DFT results

MgBeZn2Se4 [P3m1]; MS1; directional harmonic mean hole mass ⟨1/mh*⟩⁻¹ 0.438 m_e
LiCuHgSiS4 [I-4]; DFT-PBEsol (remark: doubtful); directional harmonic mean hole mass ⟨1/mh*⟩⁻¹ 0.796 m_e